DFT results

Task: estimate the rev-vdW-DF2 result for the reaction Cu(hfac)(cod)(g) + 3 [Al(CH3)2Cl]2(g) → CuAl2(s) + Al(hfac)(CH3)2(g) + 3 Al(CH3)Cl2(g) + cod(g) + 7/3 CH3CCH(g) + 35/6 H2(g) (cod: 1,5-cyclooctadiene, hfac: hexafluoroacetylacetonate) (remark: this method missed its lab check, putting depositions too far uphill).
Answer: electronic reaction energy 8.56 eV, reaction free energy with each gas at 1 bar (200 °C) 1.57 eV, reaction free energy with each gas at 1 bar (300 °C) 0.37 eV and reaction free energy with each gas at 1 bar (400 °C) -0.83 eV

Task: estimate the optB88-vdW//rev-vdW-DF2 result for the reaction W(C6H6)2(g) + 15 O3(g) → W(s) + C6H6(g) + 6 CO2(g) + 15 O2(g) + 3 H2O(g) (remark: this method missed its lab check, putting depositions too far uphill).
Answer: electronic reaction energy -53.89 eV, reaction free energy with each gas at 1 bar (200 °C) -59.89 eV, reaction free energy with each gas at 1 bar (300 °C) -61.21 eV and reaction free energy with each gas at 1 bar (400 °C) -62.50 eV

Task: estimate the rev-vdW-DF2 result for the reaction Ir(hfac)(CO)2(g) + 5 HCOOH(g) → Ir(s) + 2 CO2(g) + 10 CO(g) + 5/2 H2(g) + 6 HF(g) (hfac: hexafluoroacetylacetonate) (remark: this method missed its lab check, putting depositions too far uphill).
Answer: electronic reaction energy 7.48 eV, reaction free energy with each gas at 1 bar (200 °C) -4.00 eV, reaction free energy with each gas at 1 bar (300 °C) -6.11 eV and reaction free energy with each gas at 1 bar (400 °C) -8.21 eV

Q: What does rev-vdW-DF2 give for the reaction Ni(dmap)2(g) + 2 SiH4(g) → Ni(s) + 2 SiH3OCH(CH2N(CH3)2)(CH3)(g) + H2(g) (dmap: 1-dimethylamino-2-propoxide) (remark: this method missed its lab check, putting depositions too far uphill)?
A: The electronic reaction energy is -2.16 eV, the reaction free energy with each gas at 1 bar (200 °C) is -2.36 eV, the reaction free energy with each gas at 1 bar (300 °C) is -2.41 eV and the reaction free energy with each gas at 1 bar (400 °C) is -2.46 eV.

Q: What does r²SCAN+rVV10//rev-vdW-DF2 give for the reaction TiCpCl3(g) + 7/2 SiH2I2(g) → TiSi2(s) + 3/2 SiCl2(g) + 5/2 C2H2(g) + 7/2 H2(g) + 7 I(g) (remark: this method missed its lab check, putting depositions too far uphill)?
A: The electronic reaction energy is 21.36 eV, the reaction free energy with each gas at 1 bar (200 °C) is 15.33 eV, the reaction free energy with each gas at 1 bar (300 °C) is 14.15 eV and the reaction free energy with each gas at 1 bar (400 °C) is 12.97 eV.

Task: estimate the r²SCAN+rVV10//rev-vdW-DF2 result for the reaction Ni(iPr-amd)2(g) + Al(CH3)3(g) → NiAl(s) + HiPr-amd(g) + CH3CHCH2(g) + 5/3 CH3CCH(g) + CH3CN(g) + HCN(g) + 25/6 H2(g) (HiPr-amd: N,N'-diisopropylacetamidine, iPr-amd: N,N'-diisopropylacetamidinate) (remark: this method missed its lab check, putting depositions too far uphill).
Answer: electronic reaction energy 6.68 eV, reaction free energy with each gas at 1 bar (200 °C) 0.19 eV, reaction free energy with each gas at 1 bar (300 °C) -0.94 eV and reaction free energy with each gas at 1 bar (400 °C) -2.06 eV

Task: estimate the r²SCAN+rVV10//rev-vdW-DF2 result for the reaction MoOCl4(g) + 2 HCOOH(g) → Mo(s) + 2 CO2(g) + 1/2 O2(g) + 4 HCl(g) (remark: this method missed its lab check, putting depositions too far uphill).
Answer: electronic reaction energy 3.31 eV, reaction free energy with each gas at 1 bar (200 °C) 0.81 eV, reaction free energy with each gas at 1 bar (300 °C) 0.36 eV and reaction free energy with each gas at 1 bar (400 °C) -0.08 eV

Q: What does r²SCAN+rVV10//rev-vdW-DF2 give for the reaction Pt(acac)2(g) + 3/4 Zn(C2H5)2(g) → Pt(s) + 3/4 Zn(g) + 7/4 Hacac(g) + 15/8 C2H4(g) + 1/2 CO(g) (Hacac: acetylacetone (enol), acac: acetylacetonate) (remark: this method missed its lab check, putting depositions too far uphill)?
A: The electronic reaction energy is 1.33 eV, the reaction free energy with each gas at 1 bar (200 °C) is -1.11 eV, the reaction free energy with each gas at 1 bar (300 °C) is -1.58 eV and the reaction free energy with each gas at 1 bar (400 °C) is -2.03 eV.